First-principles data

harmonic transition-state theory on rev-vdW-DF2 run on reaction Mo(C6H6)(CO)3* + O* → Mo(CO)3* + cyclo[CH(O)CHCHCHCHCH]* on Mo(110) (remark: this method missed its lab check on barriers; only an estimate, as no saddle converged) finished: log10 of the forward rate constant in s⁻¹ (200 °C, per site at unit coverages) = -22.1, log10 of the forward rate constant in s⁻¹ (300 °C, per site at unit coverages) = -15.9, log10 of the forward rate constant in s⁻¹ (400 °C, per site at unit coverages) = -11.6, log10 of the backward rate constant in s⁻¹ (300 °C, per site at unit coverages) = -6.7
harmonic transition-state theory on r²SCAN+rVV10//rev-vdW-DF2 run on the reaction Ru(EtCp)* → Ru(cyclo[C(CH2CH2)CHCHCHCH])* + H* on Ru(10-11) (remark: the same calculation in rev-vdW-DF2 missed its lab check on barriers) finished: log10 of the forward rate constant in s⁻¹ (200 °C) = 7.0, log10 of the forward rate constant in s⁻¹ (300 °C) = 7.9, log10 of the forward rate constant in s⁻¹ (400 °C) = 8.5, log10 of the backward rate constant in s⁻¹ (300 °C, per site at unit coverages) = 4.5
harmonic transition-state theory on r²SCAN+rVV10//rev-vdW-DF2 run on bond scission of adsorbed NCCN that gives CCN* and N* on iridium (211) (remark: the same calculation in rev-vdW-DF2 missed its lab check on barriers) finished: log10 of the forward rate constant in s⁻¹ (200 °C) = 7.3, log10 of the forward rate constant in s⁻¹ (300 °C) = 8.4, log10 of the forward rate constant in s⁻¹ (400 °C) = 9.1, log10 of the backward rate constant in s⁻¹ (300 °C, per site at unit coverages) = -1.1
harmonic transition-state theory on RPBE//rev-vdW-DF2 run on the reaction RhF* → Rh* + F* on Rh(111) precovered with 4.0 I per nm², 1.01 nm² cell (remark: the saddle has no imaginary mode on a rigid slab) finished: log10 of the forward rate constant in s⁻¹ (200 °C) = 6.1, log10 of the forward rate constant in s⁻¹ (300 °C) = 7.1, log10 of the forward rate constant in s⁻¹ (400 °C) = 7.8, log10 of the backward rate constant in s⁻¹ (300 °C, per site at unit coverages) = 10.2